Computed values

Crystal  System  Method  Remark  Breaking Ir-O bond distance at the TS [Å]  Magnitude of the imaginary frequency at the transition state in the rigid-slab approximation [cm^-1]  net adsorbate charge at the transition state from Bader analysis [e]  ZPE correction to the forward barrier [eV]
dissociation of Ir(acac)3* into Ir(acac)2* and acac* on Ir(211) with 5.5 preadsorbed H atoms per nm²  1.82 nm² cell, acac: acetylacetonate  rev-vdW-DF2  DFT didn't follow the whole path  2.72  81  -0.07  -0.12